Computed values

| crystal | space group | case | functional | remark | result |
|---|---|---|---|---|---|
| GaAlP₂ | Cm | - | DFT (LDA) | - | volume 19.9 Å³ per atom |
| Pt₃Zn₃Ge₂ | R3m | - | DFT-PBEsol | - | energy of formation -0.22 eV per atom |
| PdPtNi₆ | P4/mmm | - | DFT (LDA) | - | calculated band gap 0.00 eV |
| Ga₆Se₇ | P2₁/m | +1% (001) biaxial strain | DFT-PBEsol | - | energy relative to the unstrained cell 1.146 meV/atom; mean in-plane stress, positive in tension 0.964 GPa |
| Pt₄CoAl₃ | P3m1 | - | DFT (r2SCAN) | doubtful: it includes the strain energy of another functional's geometry | energy of formation -0.58 eV per atom |
| Mg₂BrCl₃ | Cm | - | PBEsol+D3(BJ) | - | calculated band gap 4.77 eV |
| Mg6LaPt | Amm2 | at 1.5 GPa | DFT (r2SCAN) | doubtful | density of states at the Fermi level 0.602 states/eV per atom |
| Ti₂FeRh₅B₂ | P4/mbm | - | DFT-PBE | - | largest spin moment on one atom 3.100 μB |